Crystal & System & Theory & Shortest oxygen-copper distance [Å] & d$_{min}$(O-O) [Å] & net atomic charge of the O solute from Bader analysis [e] & Extra boundary-normal displacement of the grains compared with the clean boundary (positive = expansion) [Å] \\
\hline
O at the Σ11 (332)[1$\bar{1}$0] symmetric tilt grain boundary in fcc Cu & interstitial dopant, areal concentration 3.34×10¹⁸ m⁻² & r2SCAN & 2.08 & 2.53 & -1.10 & 0.06 \\